First-principles data

Calculations on calcium lead oxide (CaPb₂O₅) in C2/c with PBEsol yield a mean atomic volume of 15.4 Å³ per atom. Calculations on sodium aluminum selenide (NaAlSe₂) in I4̄2d with HSE06 yield an electron effective mass of 0.23 m0. With r2SCAN+D3(BJ), we obtain for Zr2NbPtS8 in Imm2 a heat of formation of -1.18 eV atom⁻¹. With PBEsol, we obtain for ZrGeO4 in R-3m (on the lattice of ZrTiO4) a computed direct band gap of 1.698 eV. With PBEsol, we obtain for MnFe6 in C2/m (+3% uniaxial strain along [010]) (remark: not the ground state; doubtful) a maximum distance from Fe to its first-shell neighbors of 2.484 Å and a mean ε_trans of -0.142 %. Calculations on strontium scandium oxide (Sr₂Sc₂O₅) in P4/mmm ([100] axis strained uniaxially by -3%) with rigid-ion Morse (force field) yield a mean atomic volume of 14.8 Å³ per atom. With rVV10, we obtain for MnSnSe4 in P2/m (spins up-up-down-down) a computed Eg of 0.00 eV. With r2SCAN, we obtain for the Y-Zr-Au compound YZr₂Au₃ in P4/mmm a ρ of 11.39 g/cm^3, an average nearest-neighbour interatomic distance of 2.968 Å, a lattice parameter a of 3.529 Å, a cell parameter along the c axis of 10.09 Å and an average of the 14 shortest interatomic distances from the Zr site of 3.166 Å.